According to DFT-PBEsol, the CoMoSi(110) surface in F-43m (film thickness 5.8 Å) has a total magnetic moment per atom of 0.0 μB per atom.
According to WC, the Fe2O3(0001) surface in R-3c (film thickness 8.9 Å) has a total magnetic moment per atom of 1.1 μB per atom.
At the DFT-PBE level, the (11-20) surface of CrMnTe2 in P-3m1 (8.4 Å film) shows a total magnetic moment per atom of 2.0 μB per atom.
According to DFT-PBEsol, the beta-Co(111) surface (film thickness 14.0 Å) has a total magnetic moment per atom of 1.6 μB per atom.
According to AM05, the MnAs(001) surface in Pnma (film thickness 6.0 Å) has a total magnetic moment per atom of 1.2 μB per atom.
At the DFT (r2SCAN) level, Ru2FePb in Fm-3m shows a total magnetic moment per atom of 1.1 μB per atom.
According to DFT-PBE, the (11-20) surface of PdNi in R-3m (8.1 Å film) has a total magnetic moment per atom of 0.6 μB per atom.
At the DFT (LDA) level, the CuCoFe2(110) surface in Pmmm (film thickness 8.0 Å) (remark: doubtful) shows a total magnetic moment per atom of 1.6 μB per atom.
According to DFT (LDA), VBiSe4 in P2/m (remark: doubtful: the cell's symmetry or starting geometry may have kept it from a lower structure) has a total magnetic moment per atom of 0.0 μB per atom.
At the DFT-PBE level, a (010) film of Fe3Co (about 8 Å thick ({110} on the underlying cubic axes), with Cu for the outermost Co) shows a total magnetic moment per atom of 2.2 μB per atom.
According to DFT-PBE, the NiAs-type CrTe(11-20) surface (film thickness 4.1 Å) has a total magnetic moment per atom of 2.0 μB per atom.
At the hybrid DFT (HSE06) level, AlCrO2Cl2 in Pmm2 shows a total magnetic moment per atom of 0.5 μB per atom.
At the DFT-PBEsol level, the bcc Fe(001) surface in Im-3m (film thickness 4.2 Å) shows a total magnetic moment per atom of 2.8 μB per atom.
According to PW91, the CuCo2(100) surface in I4/mmm (film thickness 5.1 Å) has a total magnetic moment per atom of 1.2 μB per atom.
According to DFT (LDA), Ni2Co2W3Fe in Cmm2 has a total magnetic moment per atom of 0.2 μB per atom.
At the DFT-PBE level, the (101) surface of LaMn2Si2 in I4/mmm (7.5 Å film) shows a total magnetic moment per atom of 0.9 μB per atom.
At the BLYP level, the (110) surface of Fe3Si in Fm-3m (7.8 Å film) shows a total magnetic moment per atom of 1.5 μB per atom.
At the DFT (r2SCAN) level, the (110) surface of MoNiSi in F-43m (7.9 Å film) shows a total magnetic moment per atom of 0.3 μB per atom.
According to DFT-PBEsol, B2 CoHf in Pm-3m (remark: not the ground state; doubtful) has a total magnetic moment per atom of 0.4 μB per atom.
According to DFT-PBEsol, B2 FeCo has a total magnetic moment per atom of 2.3 μB per atom. Measurements on it find a saturation moment per atom of 2.4 μB (nearly complete atomic order).
At the DFT-PBE level, CrCsF4 in P-62m shows a total magnetic moment per atom of 0.5 μB per atom.
At the DFT (LDA) level, the full-Heusler MnCo2Si(110) surface (film thickness 3.9 Å) shows a total magnetic moment per atom of 1.1 μB per atom.
According to PBE+rVV10L+U, NbCrO4 in I41md has a total magnetic moment per atom of 0.5 μB per atom.
According to rev-vdW-DF2, Cr2Se2Te in R3m has a total magnetic moment per atom of 1.2 μB per atom.